{"formula": "Ba2ReH7", "sg": "No. 8", "case": "-1.6% biaxial strain in the (001) plane", "xc": "HISS+SOC", "theoretical Eg (direct) [eV]": 2.963}
{"formula": "GaSeF", "sg": "No. 12", "xc": "DFT (LDA)", "theoretical Eg (direct) [eV]": 2.023}